Computed values

Sc₃Fe₂Ge₃ [Cmcm, orthorhombic] by DFT (r2SCAN) -> mean Bader basin volume (Sc) 11.9 Å³, mean Bader basin volume (Fe) 15.8 Å³, mean Bader basin volume (Ge) 23.1 Å³
Nb₃SeBr₄Cl₃ [P3m1, trigonal] by r2SCAN+rVV10 shifted to the HSE06 gap -> refractive index at long wavelengths 2.58, electronic permittivity 6.68, refractive index at 589 nm 2.45, birefringence at long wavelengths 0.388, birefringence at 589 nm 0.181, onset of direct absorption at 1 per μm 1.65 eV
La₃BiPO [P2₁/m, monoclinic] by r2SCAN+rVV10 -> interband ε2 (0.5 eV) 12, interband ε2 (0.75 eV) 7.1, interband ε2 (1 eV) 6.3, interband ε2 (1.25 eV) 3.7, interband ε2 (1.5 eV) 4.4, interband ε2 (2 eV) 6.3
CmRhIr [Imma, orthorhombic] by DFT (r2SCAN) -> field gradient Vzz (Rh) -8.46 ×10²¹ V/m², field gradient's asymmetry (Rh) 0.06